compound  system  functional  remark  result
the reaction Ru(acac)(CO)* → Ru(CO)* + acac* on Al/Ru-terminated RuAl(110)  acac: acetylacetonate  RPBE//rev-vdW-DF2  the saddle has no imaginary mode on a rigid slab  activation barrier from the adsorbed reactant 0.71 eV
cleavage of nitrogen from surface-bound CH2N(CH2)CH2CH2N, with CH2CH2N(CH2)CH2 and N both staying adsorbed, on Ni2Al3(10-11) terminated by aluminum  -  r2SCAN+rVV10//rev-vdW-DF2  the same calculation in rev-vdW-DF2 missed its lab check  activation barrier from the adsorbed reactant 1.25 eV
SiH3N(CH3)2(ads) → N(CH3)2(ads) + SiH3(ads) on the Si-terminated (111) surface of CoSi2 at a CO precoverage of 3.6 nm⁻²  surface cell area 1.12 nm²  r2SCAN+rVV10//rev-vdW-DF2  the same calculation in rev-vdW-DF2 missed its lab check on clean surfaces' barriers; a lower path may have been missed  activation barrier from the adsorbed reactant 0.67 eV
*CH2OH → *CHOH + *H over Ir(100)  -  RPBE//rev-vdW-DF2  the saddle is mainly another motion than the bond's breaking  activation barrier from the adsorbed reactant 0.24 eV
reaction AlH(N(CH3)2)2* → Al(N(CH3)2)2* + H* on Al-terminated NiAl(100)  -  r2SCAN+rVV10//rev-vdW-DF2  the same calculation in rev-vdW-DF2 missed its lab check  activation barrier from the adsorbed reactant 0.53 eV; energy of the transition state relative to the gas-phase reactant -3.17 eV
the reaction Ru(C2H5)Cp(CO)2* → Ru(C2H4)Cp(CO)2* + H* on Ru(10-15) precovered with 1.8 (Cp) per nm²  1.69 nm² cell  optB88-vdW//rev-vdW-DF2  the same calculation in rev-vdW-DF2 missed its lab check on clean surfaces' barriers; the barrier may be far too high, as the path may not begin at the reactant's lowest pose  activation barrier from the adsorbed reactant 1.28 eV; energy of the transition state relative to the gas-phase reactant -1.91 eV
surface step Rh(acac)3* → Rh(CH3C(O)CHC(CH2)O)(acac)2* + H* on a slab of Rh(111) carrying 15.9 preadsorbed Zn atoms per nm²  1.57 nm² cell, acac: acetylacetonate  r2SCAN+rVV10//rev-vdW-DF2  the same calculation in rev-vdW-DF2 missed its lab check on clean surfaces' barriers; the slab's lower magnetic state isn't used  activation barrier from the adsorbed reactant 1.54 eV; energy of the transition state relative to the gas-phase reactant 0.89 eV
reaction Si3H8* → SiH3SiH2* + SiH3* on Si-terminated PtSi(011) (axes b < a < c) precovered with 6.3 Cl per nm²  surface cell area 1.58 nm²  rev-vdW-DF2  this method missed its lab check on clean surfaces' barriers  activation barrier from the adsorbed reactant 1.83 eV; energy of the transition state relative to the gas-phase reactant 1.47 eV
reaction Mo((CH3)3CN)2(N(CH3)2)2* → Mo((CH3)3CN)(N(CH3)2)2* + (CH3)3CN* on Si-terminated Mo5Si3(110)  -  optB88-vdW//rev-vdW-DF2  the same calculation in rev-vdW-DF2 missed its lab check  activation barrier from the adsorbed reactant 1.15 eV; energy of the transition state relative to the gas-phase reactant -1.29 eV
scission of surface-bound CH2CH into surface-bound CH2 and CH on the Hf/N termination of HfN(100)  -  rev-vdW-DF2  this method missed its lab check  activation barrier from the adsorbed reactant 2.06 eV
bond-breaking step MoF6* → MoF5* + F* on silicon-precovered molybdenum (321), 5.4 Si nm⁻²  surface cell area 1.11 nm²  r2SCAN+rVV10//rev-vdW-DF2  the same calculation in rev-vdW-DF2 missed its lab check on clean surfaces' barriers; further bonds break past the saddle  activation barrier from the adsorbed reactant 0.37 eV; energy of the transition state relative to the gas-phase reactant -2.30 eV
splitting of adsorbed HCO into adsorbed CH and one oxygen adatom on Si-terminated Mo3Si(110) with silicon predeposited at an areal density of 17.7 atoms/nm²  surface cell area 1.35 nm²  r2SCAN+rVV10//rev-vdW-DF2  the same calculation in rev-vdW-DF2 missed its lab check on clean surfaces' barriers; the surface itself rearranges; the search may have missed a lower arrangement of the layer  activation barrier from the adsorbed reactant 0.47 eV; energy of the transition state less that on the clean surface, both relative to the gas -0.35 eV
the reaction SiCH3* → CH3* + Si* on Si-terminated HfSi(210) (axes b < c < a)  -  rev-vdW-DF2  this method missed its lab check  activation barrier from the adsorbed reactant 0.69 eV
the reaction Al(dmap)I* → AlI* + dmap* on Al/Cu-terminated η2-CuAl(001) (axes b < c < a)  dmap: 1-dimethylamino-2-propoxide  rev-vdW-DF2  this method missed its lab check; DFT didn't follow the whole path  activation barrier from the adsorbed reactant 1.10 eV
reaction Al(C2H5)2(dmap)* → Al(C2H5)(dmap)* + C2H5* on Al/Cu-terminated θ-CuAl2(101)  dmap: 1-dimethylamino-2-propoxide  RPBE//rev-vdW-DF2  -  activation barrier from the adsorbed reactant 0.67 eV; energy of the transition state relative to the gas-phase reactant 0.72 eV
surface reaction Si3H8* → SiH3SiHSiH3* + H* over NiSi(111) (Ni/Si termination) at an acac coverage of 1.9 per nm²  1.54 nm² cell, acac: acetylacetonate  r2SCAN+rVV10//rev-vdW-DF2  the same calculation in rev-vdW-DF2 missed its lab check on clean surfaces' barriers; an adsorbed state may be short-lived; the top lies below the separated reactants or products  activation barrier from the adsorbed reactant -0.05 eV
Ta(CH3)3Cl2* → Ta(CH3)3Cl* + Cl* on the Al-terminated Al3Ta(110) surface with 5.0 C2H5/nm² preadsorbed  surface cell area 1.4 nm²  r2SCAN+rVV10//rev-vdW-DF2  the same calculation in rev-vdW-DF2 missed its lab check on clean surfaces' barriers; the barrier may be too high, as the path starts above the reactants' lowest state; the layer rearranges into a higher form than its reference, and a lower one may exist  activation barrier from the adsorbed reactant 1.08 eV; energy of the transition state relative to the gas-phase reactant 0.61 eV
the reaction SiH3N(CH3)2* → SiH2N(CH3)2* + H* on Si-terminated tetragonal MoSi2(112) precovered with 4.0 N(CH3)2 per nm²  1.24 nm² cell  r2SCAN+rVV10//rev-vdW-DF2  the same calculation in rev-vdW-DF2 missed its lab check on clean surfaces' barriers; the surface itself rearranges  activation barrier from the adsorbed reactant 1.11 eV; energy of the transition state relative to the gas-phase reactant 0.71 eV
the reaction WOCl4* → WCl4* + O* on Si-terminated tetragonal WSi2(112) precovered with 6.4 Cl per nm²  1.24 nm² cell  rev-vdW-DF2  this method missed its lab check on clean surfaces' barriers; the surface itself rearranges; the layer has a lower arrangement that the search missed; the saddle has no imaginary mode on a rigid slab; the layer rearranges into a higher form than its reference, and a lower one may exist; may include a further rebuilding of the surface; DFT didn't follow the whole path; the saddle is mainly another motion than the bond's breaking  activation barrier from the adsorbed reactant 1.45 eV
splitting of surface-bound AlH(CH3)2 into surface-bound Al(CH3)2 and H on the Al/Rh-terminated (110) face of RhAl already carrying 15.8 adsorbed rhodium atoms per square nanometer  surface cell area 1.01 nm²  RPBE//rev-vdW-DF2  a bond is so stretched that an adsorbate may be little more than its pieces; a pose with a barely broken bond is lower; an adsorbed state may be short-lived; it may split as it lands; the top lies below the separated reactants or products  activation barrier from the adsorbed reactant 0.04 eV
reaction Ti(CH3CH(CH3)O)2* → TiO(CH3CH(CH3)O)* + CH3CHCH3* on N/Ti-terminated TiN(100)  -  rev-vdW-DF2  this method missed its lab check; the barrier may be too low, as DFT didn't follow the whole path  activation barrier from the adsorbed reactant 1.26 eV
dissociation of adsorbed Si2Cl6 into 2 adsorbed SiCl3 on the Si-terminated NiSi2(111) surface precovered with 15.6 Si per nm²  surface cell area 1.15 nm²  r2SCAN+rVV10//rev-vdW-DF2  the same calculation in rev-vdW-DF2 missed its lab check on clean surfaces' barriers; a lower path, on which other bonds change too, may exist; only an estimate, as no saddle converged; further bonds break past the saddle  activation barrier from the adsorbed reactant 2.73 eV; energy of the transition state relative to the gas-phase reactant 2.27 eV
Si(CH3)3(N(C(CH3)(NCH3))(CH3))* → Si(CH3)2(N(C(CH3)(NCH3))(CH3))* + CH3* on Ni(111)  -  rev-vdW-DF2  this method missed its lab check  activation barrier from the adsorbed reactant 0.80 eV; energy of the transition state relative to the gas-phase reactant -0.68 eV
*CH2CCH2O → *CH2CCH2 + *O over Co(0001)  -  rev-vdW-DF2  this method missed its lab check  activation barrier from the adsorbed reactant 0.40 eV